[HSE06 on r2SCAN geometries] amorphous In2O3, O atom (bonded to 4 In; 2.82 Å from the defect) at interstitial H (charge -1; as H on metal; nearest metals In at 1.8 Å, In at 1.9 Å, In at 3.2 Å, In at 3.3 Å and In at 3.4 Å) (remark: such values missed their lab check; a learned potential made the glass; usually not the lowest form at this charge; includes a lasting rearrangement of the glass): quadrupole coupling C_Q of ¹⁷O = 3.93 MHz